Task: estimate the PBEsol + dilute-defect thermodynamics result for WSi2 in I4/mmm (0.2 at.% excess W) (remark: the same calculation in r2SCAN missed its lab check on diffusion in compounds; a lower path may exist; may not be converged with the cell's size).
Answer: effective activation energy at 300 °C of diffusion by the Si antisite-vacancy pair, formation plus migration (along c) 18.69 eV, effective activation energy at 300 °C of diffusion by the W antisite-vacancy pair, formation plus migration (along c) 3.16 eV, effective activation energy at 300 °C of diffusion by the divacancy, formation plus migration (along c) 10.39 eV and effective activation energy at 300 °C of diffusion by the W interstitial, formation plus migration (along c) 9.59 eV